Computed values

compound	space group	system	method	S (p-type, 10²¹ cm⁻³, 600 K, 1/τ ∝ DOS) [μV/K]
MgCd2S3	#36	-	Boltzmann transport with scattering in proportion to the density of states (r²SCAN's bands fitted to HSE06's, with spin-orbit coupling)	91
rutile SnO2	P42/mnm	temperature: 600, doping: 21	scattering in proportion to the density of states in r²SCAN with spin-orbit coupling	42.9